Computed values

compound	case	method	remark	quadrupole coupling C_Q of ¹¹⁵In [MHz]	field-gradient asymmetry η
low-density non-crystalline InGaZnO$_{4}$ (mass density 5.53 g/cm³)	In atom (bonded to 5 O; 3.65 Å from the defect) at interstitial H (charge -1; as H on metal; nearest metals Zn at 1.7 Å, Zn at 1.9 Å, Zn at 2.1 Å, Ga at 2.7 Å and Zn at 2.7 Å)	r2SCAN	such values missed their lab check, which had only other elements; a learned potential made the glass; usually not the lowest form at this charge; the sign means little, as η is near 1	225	0.92